gas-phase reaction BCl3(NMe3) → BCl3 + NMe3 by a collision-limit estimate on ωB97M-V//PBE0-D3(BJ) (remark: not checked against measurements) -> log₁₀ of the upper-bound high-pressure-limit rate coefficient in s⁻¹ at 200 °C 4.8, log₁₀ of the upper-bound high-pressure-limit rate coefficient in s⁻¹ at 300 °C 7.3, log₁₀ of the upper-bound high-pressure-limit rate coefficient in s⁻¹ at 400 °C 9.0
gas-phase reaction AuMe3(CNMe) → AuMe3 + CNMe, CNMe: methyl isocyanide by a collision-limit estimate on PBE0-D3(BJ) (remark: not checked against measurements) -> log₁₀ of the upper-bound high-pressure-limit rate coefficient in s⁻¹ at 200 °C 1.6, log₁₀ of the upper-bound high-pressure-limit rate coefficient in s⁻¹ at 300 °C 4.4, log₁₀ of the upper-bound high-pressure-limit rate coefficient in s⁻¹ at 400 °C 6.3
gas-phase reaction InH2(OSiMe3) → InH2 + OSiMe3 by a collision-limit estimate on CCSD(T)//PBE0-D3(BJ) (remark: not checked against measurements) -> log₁₀ of the upper-bound high-pressure-limit rate coefficient in s⁻¹ at 200 °C -27.3, log₁₀ of the upper-bound high-pressure-limit rate coefficient in s⁻¹ at 300 °C -19.3, log₁₀ of the upper-bound high-pressure-limit rate coefficient in s⁻¹ at 400 °C -13.7
the gas-phase reaction InH3(C2H4) → InH3 + C2H4 by a collision-limit estimate on ωB97M(2)//PBE0-D3(BJ) (remark: not checked against measurements) -> log₁₀ of the upper-bound high-pressure-limit rate coefficient in s⁻¹ at 200 °C 12.0, log₁₀ of the upper-bound high-pressure-limit rate coefficient in s⁻¹ at 300 °C 12.6, log₁₀ of the upper-bound high-pressure-limit rate coefficient in s⁻¹ at 400 °C 13.0
gas-phase reaction [ZnH(SMe)]2 → 2 ZnH(SMe) by a collision-limit estimate on PBE0-D3(BJ) (remark: not checked against measurements) -> log₁₀ of the upper-bound high-pressure-limit rate coefficient in s⁻¹ at 200 °C 5.5, log₁₀ of the upper-bound high-pressure-limit rate coefficient in s⁻¹ at 300 °C 7.8, log₁₀ of the upper-bound high-pressure-limit rate coefficient in s⁻¹ at 400 °C 9.4
gas-phase reaction MoCl5(NHtBu) → MoCl5 + NHtBu by a collision-limit estimate on PBE0-D3(BJ) (remark: not checked against measurements) -> log₁₀ of the upper-bound high-pressure-limit rate coefficient in s⁻¹ at 200 °C 5.6, log₁₀ of the upper-bound high-pressure-limit rate coefficient in s⁻¹ at 300 °C 8.1, log₁₀ of the upper-bound high-pressure-limit rate coefficient in s⁻¹ at 400 °C 9.9
gas-phase reaction ZrCp(NH2)3 → ZrCp(NH2)2 + NH2 by a collision-limit estimate on CCSD(T)//PBE0-D3(BJ) (remark: not checked against measurements) -> log₁₀ of the upper-bound high-pressure-limit rate coefficient in s⁻¹ at 200 °C -24.6, log₁₀ of the upper-bound high-pressure-limit rate coefficient in s⁻¹ at 300 °C -17.1, log₁₀ of the upper-bound high-pressure-limit rate coefficient in s⁻¹ at 400 °C -11.9
the gas-phase reaction Ni(CO)3(SMe2) → Ni(CO)2(SMe2) + CO by a collision-limit estimate on r²SCAN-D4//PBE0-D3(BJ) (remark: not checked against measurements) -> log₁₀ of the upper-bound high-pressure-limit rate coefficient in s⁻¹ at 200 °C 3.0, log₁₀ of the upper-bound high-pressure-limit rate coefficient in s⁻¹ at 300 °C 5.6, log₁₀ of the upper-bound high-pressure-limit rate coefficient in s⁻¹ at 400 °C 7.4
gas-phase reaction Ag(hfac)(thf) → Ag(hfac) + THF, hfac: hexafluoroacetylacetonato, thf: tetrahydrofuran by a collision-limit estimate on r²SCAN-D4//PBE0-D3(BJ) (remark: not checked against measurements) -> log₁₀ of the upper-bound high-pressure-limit rate coefficient in s⁻¹ at 200 °C 8.9, log₁₀ of the upper-bound high-pressure-limit rate coefficient in s⁻¹ at 300 °C 10.7, log₁₀ of the upper-bound high-pressure-limit rate coefficient in s⁻¹ at 400 °C 11.9
the gas-phase reaction SiMe2(NH2)2 → SiMe(NH2)2 + Me by a collision-limit estimate on CCSD(T)//PBE0-D3(BJ) (remark: not checked against measurements) -> log₁₀ of the upper-bound high-pressure-limit rate coefficient in s⁻¹ at 200 °C -23.6, log₁₀ of the upper-bound high-pressure-limit rate coefficient in s⁻¹ at 300 °C -16.2, log₁₀ of the upper-bound high-pressure-limit rate coefficient in s⁻¹ at 400 °C -11.0
gas-phase reaction SiCl3(Me-amd) → SiCl3 + Me-amd, Me-amd: N,N'-dimethylacetamidinato by a collision-limit estimate on ωB97M(2)//PBE0-D3(BJ) (remark: not checked against measurements) -> log₁₀ of the upper-bound high-pressure-limit rate coefficient in s⁻¹ at 200 °C -27.5, log₁₀ of the upper-bound high-pressure-limit rate coefficient in s⁻¹ at 300 °C -19.1, log₁₀ of the upper-bound high-pressure-limit rate coefficient in s⁻¹ at 400 °C -13.3
gas-phase reaction RhCp(chd) → Rh(chd) + Cp, chd: 1,3-cyclohexadiene by a collision-limit estimate on CCSD(T)//PBE0-D3(BJ) (remark: not checked against measurements; a structure keeps a stray imaginary mode) -> log₁₀ of the upper-bound high-pressure-limit rate coefficient in s⁻¹ at 200 °C -31.3, log₁₀ of the upper-bound high-pressure-limit rate coefficient in s⁻¹ at 300 °C -22.2, log₁₀ of the upper-bound high-pressure-limit rate coefficient in s⁻¹ at 400 °C -15.8
the gas-phase reaction Zr(NMe2)3(dmae) → Zr(NMe2)3 + dmae, dmae: 2-dimethylaminoethoxo by a collision-limit estimate on r²SCAN-D4//PBE0-D3(BJ) (remark: not checked against measurements) -> log₁₀ of the upper-bound high-pressure-limit rate coefficient in s⁻¹ at 200 °C -30.2, log₁₀ of the upper-bound high-pressure-limit rate coefficient in s⁻¹ at 300 °C -21.3, log₁₀ of the upper-bound high-pressure-limit rate coefficient in s⁻¹ at 400 °C -15.0
gas-phase reaction W(OEt)6 → W(OEt)5 + OEt by a collision-limit estimate on r²SCAN-D4//PBE0-D3(BJ) (remark: not checked against measurements) -> log₁₀ of the upper-bound high-pressure-limit rate coefficient in s⁻¹ at 200 °C -14.8, log₁₀ of the upper-bound high-pressure-limit rate coefficient in s⁻¹ at 300 °C -8.5, log₁₀ of the upper-bound high-pressure-limit rate coefficient in s⁻¹ at 400 °C -4.1
gas-phase reaction [Cu(iPr-amd)]2 → 2 Cu(iPr-amd), iPr-amd: N,N'-diisopropylacetamidinato by a collision-limit estimate on ωB97M(2)//PBE0-D3(BJ) (remark: not checked against measurements; the functionals disagree widely) -> log₁₀ of the upper-bound high-pressure-limit rate coefficient in s⁻¹ at 200 °C -26.5, log₁₀ of the upper-bound high-pressure-limit rate coefficient in s⁻¹ at 300 °C -18.0, log₁₀ of the upper-bound high-pressure-limit rate coefficient in s⁻¹ at 400 °C -12.1
the gas-phase reaction Cr(vtms)(CO)5 → Cr(CO)5 + SiMe3(vinyl), vtms: vinyltrimethylsilane by a collision-limit estimate on ωB97M(2)//PBE0-D3(BJ) (remark: not checked against measurements) -> log₁₀ of the upper-bound high-pressure-limit rate coefficient in s⁻¹ at 200 °C 4.1, log₁₀ of the upper-bound high-pressure-limit rate coefficient in s⁻¹ at 300 °C 6.9, log₁₀ of the upper-bound high-pressure-limit rate coefficient in s⁻¹ at 400 °C 8.8